TiB2 (titanium diboride) (P6/mmm), interstitial zinc diffusion by PBEsol on r2SCAN geometries (remark: not checked against measurements; may not be converged with the cell's size) => highest saddle-point energy along the Zn diffusion path relative to bulk Zn 10.66 eV
HfB2 (hafnium diboride) (P6/mmm), interstitial silver diffusion by r2SCAN (remark: not checked against measurements; may not be converged with the cell's size; a lower path may be missing) => highest saddle-point energy along the Ag diffusion path relative to bulk Ag 14.80 eV
TaN (tantalum nitride) (P-62m), interstitial platinum diffusion by RPBE on r2SCAN geometries (remark: not checked against measurements; may not be converged with the cell's size) => highest saddle-point energy along the Pt diffusion path relative to bulk Pt 10.24 eV
Nb (niobium) (Im-3m), interstitial rhodium diffusion by r2SCAN (remark: not checked against measurements) => highest saddle-point energy along the Rh diffusion path relative to bulk Rh 1.95 eV
ZrB2 (zirconium diboride) (P6/mmm), interstitial gold diffusion by optB86b-vdW on r2SCAN geometries (remark: not checked against measurements; may not be converged with the cell's size; a lower path may be missing) => highest saddle-point energy along the Au diffusion path relative to bulk Au 13.57 eV
WSi2 (tungsten disilicide) (I4/mmm), interstitial beryllium diffusion by RPBE on r2SCAN geometries (remark: not checked against measurements; may not be converged with the cell's size) => highest saddle-point energy along the Be diffusion path relative to bulk Be 5.04 eV
Hf (hafnium) (P63/mmc), interstitial silver diffusion by optB86b-vdW on r2SCAN geometries (remark: not checked against measurements) => highest saddle-point energy along the Ag diffusion path relative to bulk Ag 3.60 eV
Ti (titanium) (P63/mmc), interstitial rhodium diffusion by r2SCAN (remark: not checked against measurements) => highest saddle-point energy along the Rh diffusion path relative to bulk Rh 0.77 eV